Simulation summary

## BaCaAl4 in P-3m1
r2SCAN results
avg. Bader charge (Ba): 0.95 e
avg. Bader charge (Ca): 1.30 e
avg. Bader charge (Al): -0.56 e

## Nb8C2N in C2/m
r2SCAN results
avg. Bader charge (Nb): 0.71 e
avg. Bader charge (C): -1.95 e
avg. Bader charge (N): -1.80 e

## Na2HgSe2 in I4/mmm
r²SCAN+rVV10 results
avg. Bader charge (Na): 0.85 e
avg. Bader charge (Hg): 0.23 e
avg. Bader charge (Se): -0.97 e

## rhombohedral Ir3Zn2 intermetallic in R-3m
r2SCAN results
avg. Bader charge (Ir): -0.34 e
avg. Bader charge (Zn): 0.51 e

## orthorhombic manganese palladium nitride (Mn2PdN) in Pmmn
r2SCAN results
avg. Bader charge (Mn): 1.09 e
avg. Bader charge (Pd): -0.59 e
avg. Bader charge (N): -1.59 e

## monoclinic yttrium palladium arsenide (Y3Pd7As4) in C2/m
r2SCAN results
avg. Bader charge (Y): 1.79 e
avg. Bader charge (Pd): -0.41 e
avg. Bader charge (As): -0.62 e

## SrMg3Ni in Pm-3m
r2SCAN results
avg. Bader charge (Sr): 1.21 e
avg. Bader charge (Mg): 1.10 e
avg. Bader charge (Ni): -4.53 e

## orthorhombic Ca5Mg2Ni2 intermetallic in Cmce
r2SCAN results
avg. Bader charge (Ca): 1.18 e
avg. Bader charge (Mg): -1.12 e
avg. Bader charge (Ni): -1.83 e

## monoclinic lanthanum gold oxide (LaAu2O4) in C2/c
r2SCAN results
avg. Bader charge (La): 2.22 e
avg. Bader charge (Au): 0.97 e
avg. Bader charge (O): -1.04 e

## monoclinic strontium palladium nitride (Sr6PdN) in C2/m
r²SCAN+rVV10 results
avg. Bader charge (Sr): 0.72 e
avg. Bader charge (Pd): -2.24 e
avg. Bader charge (N): -2.07 e

## orthorhombic Fr(NH3)NH2 in Pnma
r2SCAN results
avg. Bader charge (Fr): 0.86 e
avg. Bader charge (N): -1.28 e
avg. Bader charge (H): 0.34 e

## orthorhombic radium cerium silver selenide (RaCeAgSe3) in Cmcm
r²SCAN+rVV10 results
avg. Bader charge (Ag): 0.13 e
avg. Bader charge (Ra): 1.50 e
avg. Bader charge (Ce): 1.79 e
avg. Bader charge (Se): -1.14 e